With PBEsol, we obtain for HgNa$_2$SiSeTe$_3$ in Cm a D$_{calc}$ of 5.105 g cm⁻³, an average nearest-neighbor distance ⟨d$_{NN}$⟩ of 2.601 angstrom, a cell length a of 8.246 angstrom, a cell length b of 8.619 angstrom, a c of 7.168 angstrom and a conventional unit-cell parameter β of 109.9 °.